compound & functional & initial-state Al-C bond length for the ligand that is lost [angstrom] & total Mayer-Wiberg bond order to the leaving ligand & relaxed force constant of the bond that breaks [N/m] & net charge on the dissociating ligand in the undissociated reactant from Bader analysis [e] & D$_e$ to unrelaxed fragments [kJ mol⁻¹] \\
\hline
gas-phase reaction AlMe2(CF3) → AlMe(CF3) + Me & PBE0-D3(BJ) & 1.941 & 0.86 & 238 & -0.74 & 389 \\